berndtite (tin disulfide) [P-3m1] by HSE06+D3 => calculated bandgap 2.51 eV [experiment: band gap 2.1 eV (n-type)]